DFT results

| compound | space group | system | functional | remark | E_f [eV per atom] |
|---|---|---|---|---|---|
| NbTl2CsTe4 | I-42m, no. 121 | - | LDA | doubtful: it includes the strain energy of another functional's geometry | -0.42 |
| Ni4Ca3Si4N3 | I4/mmm, no. 139 | - | HSE06 | - | -0.84 |
| NiPt4Co4 | I4/mmm, no. 139 | - | PBEsol | - | -0.05 |
| CdV2Br6 | C2/m, no. 12 | 2D sheet, 1 layer | SevenNet-l3i5+D3(BJ) (machine-learned potential) | not the ground state | -0.96 |
| Al2B3As3Sb2 | Imm2 | - | PET-MAD-S 1.6 (machine-learned potential) | - | 0.08 |
| NiCo4Fe5 | P4/m, no. 83 | - | PBEsol | - | 0.00 |
| KGeF3 | P2_1/m, no. 11 | - | r²SCAN+SOC | doubtful: it includes the strain energy of another functional's geometry | -2.63 |
| Y4CTe2 | C2/m, no. 12 | - | LDA | doubtful: it includes the strain energy of another functional's geometry | -0.98 |
| Pb4Rh4TiHf3Li4 | P-43m, no. 215 | - | MACE-MPA-0+D3(BJ) (machine-learned potential) | - | -0.52 |
| CuAgS6 | C2/m, no. 12 | 2D sheet, 1 layer | HSE06+D3(BJ) | doubtful: it includes the strain energy of another functional's geometry | 0.03 |
| Ga2S2Te | R-3m | - | r²SCAN+D4 | - | -0.49 |
| Sn6CuLa2 | Amm2, no. 38 | - | r²SCAN+SOC | - | -0.53 |
| SnGe5Se3Te3 | Cm, no. 8 | - | PBEsol | - | -0.20 |
| PbAl2La2Ge3 | P3m1, no. 156 | - | PBEsol | - | -0.45 |
| Al12Nb5Ti6Ta | I4mm, no. 107 | - | HSE06 | doubtful: it includes the strain energy of another functional's geometry | -0.41 |
| GaIn7Se8 | Cm, no. 8 | - | MACE-MPA-0+D3(BJ) (machine-learned potential) | - | -0.51 |